DFT results

Compound; Method; Remark; Result
GaN with an amorphous Al0.6Ta0.4O1.9 overlayer; r2SCAN with hybrid band edges; a learned potential made the glass; VBO (barrier for holes) 1.27 eV
GaN with an amorphous Al0.8Ti0.2O1.6 overlayer; r2SCAN with hybrid band edges; a learned potential made the glass; VBO (barrier for holes) 1.33 eV
Ir3Ti gate electrode on amorphous ZrO2; r2SCAN with HSE06 band edges; "a learned potential made the glass; doubtful"; hole barrier height 3.29 eV
Be3Co on amorphous SiO2; r2SCAN with HSE06 band edges; "a learned potential made the glass; doubtful"; hole barrier height 5.37 eV